DFT results

Crystal	Case	Method	Remark	Lowest-formation-energy charge state with the Fermi level at the valence band edge of amorphous HfO2 [e]	Equilibrium defect charge in the n-type limit, EF = EC of amorphous HfO2 [e]
an O vacancy with 2 N in place of 2 O beside it near the interface of amorphous HfO2 on amorphous Al2O3	0.1 Å into the amorphous Al2O3 from interface 1	TASK	one site in one model; shallow levels aren't counted; the defect moves or rebonds away from this site; includes a wider rearrangement of the stack; a more oxidized form may be more stable	6	-2